DFT results

Within PBEsol ΔSCF on r²SCAN+rVV10 geometries, a Ta atom (bonded to 5 N, and to O of the surface) of intact adsorbed Ta(NMe2)5 on amorphous HfO₂ surface with OH at an areal density of 6.7 nm⁻² (adsorbed at an areal density of 0.84/nm²) (remark: not checked against measurements; one small patch, and a learned potential made the glass; a bond of the surface opens; less sure for a transition metal in a compound) is found to have a core-level Ta 4f7/2 binding-energy shift relative to Ta bonded to 5 N in gaseous Ta(NMe2)5 of -0.07 eV.